DFT results

| compound | system | method | remark | result |
|---|---|---|---|---|
| clean (0001) surface of ruthenium | tricarbonyl(trimethylenemethane)ruthenium adsorbed on a full inhibitor layer of (3-aminopropyl)triethoxysilane (bound by APTES → SiC9H22NO3* + ½ H2; 1.3 per nm²), 1.57 nm² cell, gas at 10 Pa | transition-state theory on optB88-vdW//r2SCAN+rVV10 | not checked against measurements; it binds more strongly between the inhibitors; with estimated vibrations | log10 of the equilibrium fractional coverage by the intact molecule, ignoring reactions (250 °C) -7.3 |
| amorphous Si2N2O surface model with NH2, OH and NH groups at respective areal densities of 1.7, 3.4 and 3.4 nm⁻² | reaction O-H* + Ru(EtCp)2 → O-Ru(EtCp)* + EtCpH (Ru(EtCp)2 = bis(ethylcyclopentadienyl)ruthenium) at a full inhibitor layer of (dimethylamino)trimethylsilane (bound by SiMe3(NMe2) + H* → SiC3H9* + C2H7N; 2.5 per nm²), less one molecule per cell,, 1.18 nm² cell, gas at 10 Pa | transition-state theory on r2SCAN+rVV10 | not checked against measurements; its edge-sharing tetrahedra may be unusually reactive; one patch of a glass that a learned potential made; the slab has a lower form; with estimated vibrations | Arrhenius activation energy of the reaction from the adsorbed state (250 °C) 2.65 eV; log10 of the prefactor of the reaction from the adsorbed state in s⁻¹ (250 °C) 12.8; log10 of the rate constant of the reaction from the adsorbed state in s⁻¹ (250 °C) -12.7; log10 of the reverse rate constant in s⁻¹ (250 °C) 9.1; log10 of the reaction probability per collision (250 °C) -24.5 |